Simulation summary

a (001) superlattice of perovskite BaTiO3 and CaTiO3 (1 and 1 cation planes in turn, stress-free) was studied in LDA (remark: not checked against measurements), where its energy with respect to 0.5 BaTiO3 + 0.5 CaTiO3 in their perovskite phases equals 183.1 meV per formula unit.